First-principles data

With r2SCAN+rVV10 shifted to the HSE06 gap, we obtain for CaBi2O4 [C2/m] an onset of direct absorption at 1 per μm of 3.56 eV, a calculated onset above band gap of 0.69 eV, an onset of direct absorption at 10 per μm of 4.37 eV, a direct absorption at 589 nm of 0.00 per μm and an efficiency of an ideal solar cell 0.5 μm thick by direct absorption of 1.2 %.